Simulation summary

r²SCAN predicts that an O atom (bonded to 2 Ga and 1 Zn; 3.84 Å from the defect) at interstitial H (charge +1; as a hydroxyl; nearest metals Ga at 2.4 Å, Ga at 2.4 Å, Ga at 2.8 Å, Zn at 2.9 Å and Ga at 3.0 Å) in amorphous Ga-Zn oxide (Ga:Zn = 5:1) (remark: such values missed their lab check; a learned potential made the glass) has a ¹⁷O quadrupolar coupling constant C_Q of 5.31 MHz and an electric field gradient asymmetry parameter of 0.21.